| crystal | space group | system | method | result |
|---|---|---|---|---|
| Ni1 Pt1 Si2 | Pm, No. 6 | -1.6% biaxial strain parallel to (001) | r2SCAN | near-Fermi-level density of states (DOS, window half-width ≈ 0.4 eV) 0.287 states/eV per atom; E$_{strained}$ − E$_{unstrained}$ 6.709 meV per atom; average in-plane normal stress (+ tensile, − compressive) -4.972 GPa |
| Fe7 Hf4 Mn1 Ta4 | P-43m, No. 215 | - | OFR2 | near-Fermi-level density of states (DOS, window half-width ≈ 0.4 eV) 0.591 states/eV per atom; spin polarization P close to the Fermi level 58.91 %; maximum local spin moment 0.862 μ_B |